Calculations on CuMg2InS4 in I-42m with DFT-r2SCAN yield a density of 3.36 g/cm³, a formation energy with respect to competing phases of 28 meV per atom and an atomisation energy per atom of 3.82 eV/atom.

With r²SCAN+rVV10, we obtain for AgZn2InSe4 in I-42m a density of 5.59 g/cm³, a formation energy with respect to competing phases of 15 meV per atom and an atomisation energy per atom of 3.15 eV/atom.

Calculations on La3PN5 in P-1 with r²SCAN+rVV10 yield a density of 6.41 g/cm³, a formation energy with respect to competing phases of 48 meV per atom and an atomisation energy per atom of 5.89 eV/atom.

When Ca3Al2O6 (Pa-3) is measured, the density is 3.03 g/cm³. With DFT-r2SCAN, we obtain for tricalcium aluminate in I4/mmm a density of 3.56 g/cm³, a formation energy with respect to competing phases of 42 meV per atom and an atomisation energy per atom of 6.02 eV/atom.

With DFT-r2SCAN, we obtain for BiMoO4 in Pna21 a density of 7.58 g/cm³, a formation energy with respect to competing phases of 53 meV per atom and an atomisation energy per atom of 5.00 eV/atom.

Calculations on Fe3NiSi in R-3m with DFT-r2SCAN yield a density of 7.53 g/cm³, a formation energy with respect to competing phases of 22 meV per atom, an atomisation energy per atom of 4.90 eV/atom and a DOS(EF) of 0.54 per eV per atom.

Calculations on BaCuP in P63/mmc with DFT-r2SCAN yield a density of 5.50 g/cm³, a formation energy with respect to competing phases of -60 meV per atom, an atomisation energy per atom of 3.99 eV/atom and a DOS(EF) of 0.11 per eV per atom.

Experiment gives Pb (Fm-3m) a density of 11.34 g/cm³ (at STP) and a cohesive energy of 195 kJ/mol (atomisation enthalpy). Calculations on lead in Fm-3m with DFT-r2SCAN yield a density of 11.03 g/cm³, a formation energy with respect to competing phases of -1 meV per atom, an atomisation energy per atom of 2.82 eV/atom and a DOS(EF) of 0.49 per eV per atom.

With r²SCAN+U, we obtain for strontium manganite in Pm-3m a density of 5.78 g/cm³ and a formation energy with respect to competing phases of 40 meV per atom.

In the lab, Sb2O5 (C2/c) shows a density of 6.7 g/cm³ and a cohesive energy of 4.2 eV per atom. With DFT-r2SCAN, we obtain for antimony pentoxide in C2/c a density of 6.65 g/cm³ and an atomisation energy per atom of 4.17 eV/atom.

Calculations on HgCdSeS in R3m with DFT-r2SCAN yield a density of 6.42 g/cm³, a formation energy with respect to competing phases of 28 meV per atom and an atomisation energy per atom of 2.26 eV/atom.

Calculations on VCr2C2 in Cmc21 with DFT-r2SCAN yield a density of 6.43 g/cm³, a formation energy with respect to competing phases of 64 meV per atom, an atomisation energy per atom of 5.56 eV/atom and a DOS(EF) of 0.69 per eV per atom.

With DFT-r2SCAN, we obtain for Fe3GaSi2 in P6/mmm a density of 6.01 g/cm³, a formation energy with respect to competing phases of 15 meV per atom, an atomisation energy per atom of 4.57 eV/atom and a DOS(EF) of 0.26 per eV per atom.

Experimentally, ZnF2 (P42/mnm) has a density of 5 g/cm³ (298 K) and a cohesive energy of 3.63 eV per atom (heats of formation). With DFT-r2SCAN, we obtain for rutile zinc fluoride in P42/mnm a density of 4.96 g/cm³ and an atomisation energy per atom of 3.67 eV/atom.

As measured, PdO2 (P42/mnm) has a density of 7.44 g/cm³ (rutile, powder, pycnometric). Calculations on PdO2 in P42/mnm with DFT-r2SCAN yield a density of 7.16 g/cm³, a formation energy with respect to competing phases of 47 meV per atom, an atomisation energy per atom of 3.66 eV/atom and a DOS(EF) of 0.64 per eV per atom.

In the lab, Ca2Al2O5 (Ima2) shows a density of 3480 kg/m³ (orthorhombic, prepared at 2500 MPa, X-ray density). Calculations on brownmillerite dicalcium aluminate with DFT-r2SCAN yield a density of 3.50 g/cm³, a formation energy with respect to competing phases of -1 meV per atom and an atomisation energy per atom of 6.15 eV/atom.